At the SevenNet-l3i5 (machine-learned potential) level, Cd₄SeSTe₂ in I4̄ shows a formation energy per atom of -0.54 eV/atom.